compound; symmetry; case; functional; result
NaGeTaO5; C2/c; -; DFT (r2SCAN); theoretical E_g 4.1 eV
La3Mg3Ru2; C2/m; (100) surface; RPA, on RPBE's structures; ΔE_ads of CO at the RPA level -1.54 eV